First-principles data

Formula & Symmetry & Theory & Result \\
\hline
Tl3Ba2NpTe6 & C2/m, No. 12 & r²SCAN+rVV10 & field gradient Vzz (Ba) 4.54 ×10²¹ V/m²; field gradient's asymmetry (Ba) 0.17; quadrupole coupling size (Ba) 25.9 MHz; highest NQR line (Ba) 13.0 MHz \\
Sc6TeSe3 & P21/m, No. 11 & DFT-r2SCAN & nearest neighbours (Sc–Se) 2.63 Å; nearest neighbours (Sc–Te) 2.90 Å \\
NiGaAlO4 & Imma, No. 74 & DFT-HSE06 & calculated band gap 3.8 eV \\
Ni3Ir & Pnma, No. 62 & DFT-r2SCAN & magnetic moment 0.7 μB/atom \\
Tl3Np2VS6 & C2/m, No. 12 & DFT-r2SCAN & site moments (Np) 3.41 μB; site moments (V) 2.31 μB \\
BaSr2Pd2 & P4/mbm & DFT-r2SCAN & formation energy -0.5 eV/atom \\
MnNi5Zn6 & Immm & DFT-r2SCAN & elastic constant (C44) 116 GPa; elastic constant (C55) 73.7 GPa; elastic constant (C66) 111 GPa \\
AmCm3V4O16 & C222 & r²SCAN shifted to the HSE06 gap & refractive index at long wavelengths 2.02; electronic permittivity 4.08; refractive index at 589 nm 2.06; birefringence at long wavelengths 0.136; birefringence at 589 nm 0.145; Abbe number 32 \\